Simulation summary

When SrTeO3 (Pnma) is calculated with DFT (r2SCAN), the Te–O nearest-neighbor distance is 1.87 Å and the Sr–O nearest-neighbor distance is 2.50 Å.
We ran DFT (r2SCAN) on PdRb4Si2O7 (P-1) and found that its Si–O nearest-neighbor distance is 1.59 Å, its Pd–O nearest-neighbor distance is 2.05 Å and its Rb–O nearest-neighbor distance is 2.80 Å.
We ran r2SCAN+rVV10 on the lanthanum yttrium scandium oxide La2YScO (P4/mmm) and found that its Y–O nearest-neighbor distance is 2.29 Å, its La–O nearest-neighbor distance is 2.63 Å and its La–Sc nearest-neighbor distance is 3.49 Å.
We ran DFT (r2SCAN) on Yb2Se3O12 (P2_1/c) and found that its Se–O nearest-neighbor distance is 1.63 Å and its Yb–O nearest-neighbor distance is 2.18 Å.
We ran r2SCAN+U on Ti2Mn2CaSr3O12 (Cmm2) and found that its Mn–O nearest-neighbor distance is 1.88 Å, its Ti–O nearest-neighbor distance is 1.91 Å, its Ca–O nearest-neighbor distance is 2.59 Å and its Sr–O nearest-neighbor distance is 2.68 Å.
We ran DFT (r2SCAN) on the lanthanum boride La2B5 (P2_1/c) and found that its B–B nearest-neighbor distance is 1.62 Å and its La–B nearest-neighbor distance is 2.75 Å.
We ran DFT (r2SCAN) on Ni2PdPtGe2 (P4mm) and found that its Ni–Ge nearest-neighbor distance is 2.36 Å, its Pd–Ge nearest-neighbor distance is 2.43 Å and its Pt–Ge nearest-neighbor distance is 2.45 Å.
When CrCmO4Cl (C2/m) is calculated with DFT (r2SCAN), the Cr–O nearest-neighbor distance is 1.61 Å, the Cm–O nearest-neighbor distance is 2.38 Å and the Cm–Cl nearest-neighbor distance is 2.76 Å.
When the strontium rhodium gold germanide Sr2RhAu3Ge4 (P-4m2) is calculated with DFT (r2SCAN), the Au–Ge nearest-neighbor distance is 2.55 Å, the Rh–Ge nearest-neighbor distance is 2.55 Å and the Sr–Au nearest-neighbor distance is 3.37 Å.
We ran DFT (r2SCAN) on the La-Zn-In compound LaZn2In (Cmcm) and found that its Zn–Zn nearest-neighbor distance is 2.53 Å, its Zn–In nearest-neighbor distance is 2.88 Å and its La–Zn nearest-neighbor distance is 3.18 Å.
We ran r2SCAN+rVV10 on Cs5AtBr4 (Immm) and found that its Cs–Br nearest-neighbor distance is 3.59 Å and its Cs–At nearest-neighbor distance is 3.69 Å.
When the actinium neptunium oxide Ac3NpO7 (Cmcm) is calculated with DFT (r2SCAN), the Np–O nearest-neighbor distance is 2.12 Å and the Ac–O nearest-neighbor distance is 2.43 Å.